DFT results

Ir2TaMg (space group Pmmm) / PBEsol / ν_H: 0.294 / aggregate compressional wave velocity V_P: 4.601 km/s / speed of sound (shear waves, polycrystal): 2.487 km/s / Debye temperature Θ_D from the average sound velocity: 332.8 K
RhW2 (space group Fd-3m) / r2SCAN / ν_H: 0.344 / aggregate compressional wave velocity V_P: 4.880 km/s / speed of sound (shear waves, polycrystal): 2.380 km/s / Debye temperature Θ_D from the average sound velocity: 314.9 K
La2MgNa (space group Pmm2) / PBEsol / ν_H: 0.274 / aggregate compressional wave velocity V_P: 2.848 km/s / speed of sound (shear waves, polycrystal): 1.588 km/s / Debye temperature Θ_D from the average sound velocity: 167.7 K
Cu2TaMg (space group Pmmm) / PBEsol / ν_H: 0.316 / aggregate compressional wave velocity V_P: 4.454 km/s / speed of sound (shear waves, polycrystal): 2.308 km/s / Debye temperature Θ_D from the average sound velocity: 314.2 K